DFT results

Nb4AlC2As [P-6m2], (11-20) surface, 4.8 Å film by r²SCAN -> surface energy σ 2.4 J/m2
Nb$_{4}$Sn$_{2}$V(0001) surface [R$\bar{3}$m, rhombohedral], 13.1 Å film by HSE06 (remark: doubtful: it includes the strain energy of another functional's geometry) -> surface energy σ 2.7 J/m2
MoO$_{2}$Rb$_{2}$S$_{2}$(0 0 1) surface [C2/c, monoclinic], 12.7 Å film by PET-OMAD-S (machine-learned potential) -> surface energy σ 0.1 J/m2
Ni$_{3}$Rb$_{2}$S$_{4}$(1 1 0) surface [Fmmm, orthorhombic], 5.0 Å film by r²SCAN+rVV10 (remark: doubtful: it includes the strain energy of another functional's geometry) -> surface energy σ 0.9 J/m2
CsGdTe4 [P4/nbm], (100) surface, 13.5 Å film by LDA+U (remark: doubtful: it includes the strain energy of another functional's geometry) -> surface energy σ 0.5 J/m2
ordered MgS$_{0.5}$Te$_{0.5}$(11$\bar{2}$0) surface [R3m, rhombohedral], 6.4 Å film by PET-MAD-S 1.6+D3(BJ) (machine-learned potential) -> surface energy σ 0.6 J/m2
Ca2Pd2Cu [Fdd2], (100) surface, 7.2 Å film by r²SCAN -> surface energy σ 1.1 J/m2
GeIrMg(1 0 0) surface [P4/nmm, tetragonal], 12.2 Å film by BLYP (remark: doubtful: it includes the strain energy of another functional's geometry) -> surface energy σ 0.8 J/m2
CaMg$_{3}$Zn(0 1 0) surface [P2$_{1}$/m, monoclinic], 4.3 Å film by r²SCAN+D3(BJ) (remark: doubtful: it includes the strain energy of another functional's geometry) -> surface energy σ 0.9 J/m2
O$_{8}$Ti$_{3}$V(0 0 1) surface [Immm, orthorhombic], 9.7 Å film by PBEsol -> surface energy σ 0.5 J/m2
LiAs [P21/c], (001) surface, 9.4 Å film by r²SCAN -> surface energy σ 0.3 J/m2
Sc6PtCu5 [Cmmm], (010) surface, 20.5 Å film by PBEsol -> surface energy σ 1.5 J/m2